Q: What does r2SCAN+rVV10 give for the reaction HfCl4 → HfCl3* + Cl* at a full inhibitor layer of acetylacetone (enol) (bound by Hacac → C5H7O2* + ½ H2; 2.7 per nm²), less one molecule per cell, on clean (111) facet of Cu (simulation cell cross-section 1.48 nm²)?
A: The Bader charge on the reacting Cu atom in the transition state is 0.01 e, the Bader charge on the reacting Hf atom in the transition state is 2.20 e and the Bader charge on the reacting Cl atom in the transition state is -0.62 e.